First-principles data

Ga2AlB3N2Sb4 (Cm, monoclinic) | PET-MAD-S 1.6 (machine-learned potential) (remark: without LO-TO splitting) | top zone-centre optical mode: 1153 cm⁻¹
AuCuAl (P3m1, trigonal) | MACE-MPA-0 (machine-learned potential) (remark: without LO-TO splitting) | top zone-centre optical mode: 257 cm⁻¹
Pb2CGe (R3m, rhombohedral) | PET-OMAD-S (machine-learned potential) (remark: without LO-TO splitting) | top zone-centre optical mode: 481 cm⁻¹
α-B (R-3m, rhombohedral), +2.4% biaxial strain in the (0001) plane | DFT (PBEsol) (remark: without LO-TO splitting) | top zone-centre optical mode: 1151 cm⁻¹
ZrCu2Zn (Fm-3m, cubic) | HSE12 (remark: without LO-TO splitting) | top zone-centre optical mode: 223 cm⁻¹
WNi4Al3 (I4/mmm, tetragonal) | DFT (r2SCAN) (remark: without LO-TO splitting) | top zone-centre optical mode: 375 cm⁻¹
BaZrTe3 (Cmmm, orthorhombic) | DFT (r2SCAN) (remark: without LO-TO splitting) | top zone-centre optical mode: 191 cm⁻¹
Mg2Sc2Cu (I4/mmm, tetragonal), -1.5% uniaxial strain along [100], other dimensions held | DFT (r2SCAN) (remark: without LO-TO splitting) | top zone-centre optical mode: 272 cm⁻¹
InGa4AlP6 (P3m1, trigonal) | HISS (remark: without LO-TO splitting) | top zone-centre optical mode: 480 cm⁻¹
Ti2Mo2GeSi (P4mm, tetragonal) | DFT (PBEsol) (remark: without LO-TO splitting) | top zone-centre optical mode: 386 cm⁻¹
BiSbIn2O6 (Pmn2_1, orthorhombic), +2% uniaxial strain along [001], other dimensions held | DFT (PBEsol) (remark: without LO-TO splitting) | top zone-centre optical mode: 544 cm⁻¹
Zn2SnSiO6 (R3) | DFT (PBEsol) (remark: without LO-TO splitting) | top zone-centre optical mode: 743 cm⁻¹
AsPO4 (Cmcm, orthorhombic) | DFT (LDA) (remark: doubtful: it relaxed to a cell whose proportions differ from the given one's by over 8%; without LO-TO splitting) | top zone-centre optical mode: 1078 cm⁻¹
SrIrGe2 (R-3m, rhombohedral), +1.5% biaxial strain in the (0001) plane | HSE12s (remark: without LO-TO splitting) | top zone-centre optical mode: 191 cm⁻¹
La2PtCu (Amm2, orthorhombic) | DFT (r2SCAN) (remark: without LO-TO splitting) | top zone-centre optical mode: 128 cm⁻¹
Fr5CuO2Te (P4/mmm), -2% biaxial strain in the (110) plane | PET-MAD-S 1.6 (machine-learned potential) (remark: without LO-TO splitting) | top zone-centre optical mode: 658 cm⁻¹